- Mo2C8O2NCl4 (Amm2, no. 38), wavelength: 633, thickness: 10: PBEsol reflectance difference between polarizations at 633 nm 73 points
- Li3MgHf8Zr4N16 (I4/mmm, no. 139): r2SCAN reflectance difference between polarizations at 633 nm 13 points, mean interband contribution to Im ε between 800 and 2500 nm 0.3, volume-normalized absorption cross-section of a small spherical particle in water, averaged over λ = 700–1350 nm 36.2 μm² per μm³, volume-normalized absorption cross-section of a small spherical particle in water, averaged over λ = 400–700 nm 8.8 μm² per μm³
- Ba7Bi8O24 (R32, no. 155): r2SCAN reflectance difference between polarizations at 633 nm 0 points, mean interband contribution to Im ε between 800 and 2500 nm 10.7, volume-normalized absorption cross-section of a small spherical particle in water, averaged over λ = 700–1350 nm 28.4 μm² per μm³, volume-normalized absorption cross-section of a small spherical particle in water, averaged over λ = 400–700 nm 10.3 μm² per μm³
- Ba5Bi6O18 (C2/c, no. 15): r2SCAN reflectance difference between polarizations at 633 nm 1 points, mean interband contribution to Im ε between 800 and 2500 nm 3.7, volume-normalized absorption cross-section of a small spherical particle in water, averaged over λ = 700–1350 nm 36.2 μm² per μm³, volume-normalized absorption cross-section of a small spherical particle in water, averaged over λ = 400–700 nm 8.9 μm² per μm³
- Sn2Se3 (tin sesquiselenide) (P-3m1, no. 164): r2SCAN reflectance difference between polarizations at 633 nm 2 points
- Sr2VWO6 (P4/mmm, no. 123): r2SCAN reflectance difference between polarizations at 633 nm 25 points, mean interband contribution to Im ε between 800 and 2500 nm 14.4, volume-normalized absorption cross-section of a small spherical particle in water, averaged over λ = 700–1350 nm 28.4 μm² per μm³, volume-normalized absorption cross-section of a small spherical particle in water, averaged over λ = 400–700 nm 14.2 μm² per μm³
- Ca3Y2Cu5O10 (P4/mmm, no. 123), wavelength: 633, thickness: 10: r2SCAN reflectance difference between polarizations at 633 nm 4 points, volume-normalized absorption cross-section of a small spherical particle in water, averaged over λ = 400–700 nm 10.7 μm² per μm³, volume-normalized absorption cross-section of a small spherical particle in water, averaged over λ = 700–1350 nm 29.3 μm² per μm³, mean interband contribution to Im ε between 800 and 2500 nm 2.1
- Ca4YN3 (R-3m, no. 166): r2SCAN reflectance difference between polarizations at 633 nm 14 points, mean interband contribution to Im ε between 800 and 2500 nm 0.1, volume-normalized absorption cross-section of a small spherical particle in water, averaged over λ = 700–1350 nm 13.5 μm² per μm³, volume-normalized absorption cross-section of a small spherical particle in water, averaged over λ = 400–700 nm 9.2 μm² per μm³
- NaIn2S3 (P-3m1, no. 164): r2SCAN reflectance difference between polarizations at 633 nm 32 points, mean interband contribution to Im ε between 800 and 2500 nm 0.9, volume-normalized absorption cross-section of a small spherical particle in water, averaged over λ = 700–1350 nm 21.3 μm² per μm³, volume-normalized absorption cross-section of a small spherical particle in water, averaged over λ = 400–700 nm 5.4 μm² per μm³
- Ca5PtAu2 (Pbam): r2SCAN reflectance difference between polarizations at 633 nm 3 points
- KTaO2F (P3121, no. 152): r2SCAN reflectance difference between polarizations at 633 nm 30 points, mean interband contribution to Im ε between 800 and 2500 nm 6.6, volume-normalized absorption cross-section of a small spherical particle in water, averaged over λ = 700–1350 nm 32.5 μm² per μm³, volume-normalized absorption cross-section of a small spherical particle in water, averaged over λ = 400–700 nm 34.4 μm² per μm³
- Cs2Au3Br (P-3m1, no. 164): r2SCAN reflectance difference between polarizations at 633 nm 34 points
- ZnSc8Hf3Ti4N16 (R3m, no. 160): r2SCAN reflectance difference between polarizations at 633 nm 15 points, a* minus b* in the CIE L*a*b* colour space 15
- Ca4BiSb3 (Pm-3m, no. 221): r2SCAN reflectance difference between polarizations at 633 nm 0 points, a* minus b* in the CIE L*a*b* colour space 21
- SrNiH3 (P63/mmc, no. 194): r2SCAN reflectance difference between polarizations at 633 nm 5 points, mean interband contribution to Im ε between 800 and 2500 nm 12.1, volume-normalized absorption cross-section of a small spherical particle in water, averaged over λ = 700–1350 nm 21.3 μm² per μm³, volume-normalized absorption cross-section of a small spherical particle in water, averaged over λ = 400–700 nm 19.0 μm² per μm³
- Ca3In4O8 (I4/mmm, no. 139): r2SCAN reflectance difference between polarizations at 633 nm 23 points, mean interband contribution to Im ε between 800 and 2500 nm 1.8, volume-normalized absorption cross-section of a small spherical particle in water, averaged over λ = 700–1350 nm 50.6 μm² per μm³, volume-normalized absorption cross-section of a small spherical particle in water, averaged over λ = 400–700 nm 2.9 μm² per μm³